r²SCAN0 predicts that K4Na2AsBi in #187 has a theoretical lowest direct bandgap of 1.270 eV.

HSEsol predicts that InGaBAs3 in #44 has a theoretical lowest direct bandgap of 0.672 eV.